formula, symmetry, theory, mean Ni-site bond distance (CN = 2) [Å]
monoclinic NiPtOCl2, C2/c, r²SCAN, 1.883